## PdNi2Zr2 (space group P4/mbm, #127)
DFT (r2SCAN) results
formation enthalpy: -0.56 eV/atom

## Sn3CuZr5 (space group P6_3/mcm, #193)
DFT (r2SCAN) results
formation enthalpy: -0.59 eV/atom

## NiCs3Cl5 (space group C2/m, #12)
r2SCAN+U+rVV10 results
formation enthalpy: -1.86 eV/atom

## Np4Sc4O11 (space group Pm, #6)
DFT (r2SCAN) results
formation enthalpy: -3.50 eV/atom

## Ru3Fe3MgP4 (space group P-6m2, #187)
DFT (r2SCAN) results
formation enthalpy: -0.45 eV/atom

## MoCrP (space group P-62m)
DFT (r2SCAN) results
formation enthalpy: -0.39 eV/atom

## AuRb4OBr (space group I4mm, #107)
r2SCAN+rVV10 results
formation enthalpy: -1.10 eV/atom

## BaRhSb (space group P213)
r2SCAN+rVV10 results
formation enthalpy: -0.89 eV/atom

## Tl5S2Br (space group I4/mcm, #140)
r2SCAN+rVV10 results
formation enthalpy: -0.54 eV/atom

## Au12Ge (space group Im-3, #204)
DFT (r2SCAN) results
formation enthalpy: 0.08 eV/atom

## PtTi10Sb5 (space group I422, #97)
DFT (r2SCAN) results
formation enthalpy: -0.64 eV/atom

## Ag2SiF8 (space group C2/m, #12)
DFT (r2SCAN) results
formation enthalpy: -2.22 eV/atom

## MnRhSi (space group Pnma)
DFT (r2SCAN) results
formation enthalpy: -0.72 eV/atom

## Ag2SiTe3 (space group Imm2, #44)
r2SCAN+rVV10 results
formation enthalpy: -0.04 eV/atom

## BaY2O2 (space group I4/mmm)
r2SCAN+rVV10 results
formation enthalpy: -2.53 eV/atom

## CuV6O15 (space group P1)
r2SCAN+U results
formation enthalpy: -2.20 eV/atom

## ScK3Te3 (space group C2/m, #12)
r2SCAN+rVV10 results
formation enthalpy: -1.33 eV/atom

## PuLiRbBr5 (space group C2/c, #15)
r2SCAN+U results
formation enthalpy: -1.93 eV/atom

## Ir2ZrHfSr (space group I-4m2, #119)
DFT (r2SCAN) results
formation enthalpy: -0.77 eV/atom

## Tb3Rb3TeS8 (space group R-3m, #166)
r2SCAN+rVV10 results
formation enthalpy: -1.74 eV/atom

## Li2SrCaSb2 (space group P-3m1)
r2SCAN+rVV10 results
formation enthalpy: -1.11 eV/atom

## BaAgAs (space group P63/mmc)
r2SCAN+rVV10 results
formation enthalpy: -0.95 eV/atom

## IrRh9V2 (space group P4/mmm, #123)
DFT (r2SCAN) results
formation enthalpy: -0.26 eV/atom

## Au2Ag2Ca3 (space group Cmmm, #65)
DFT (r2SCAN) results
formation enthalpy: -0.51 eV/atom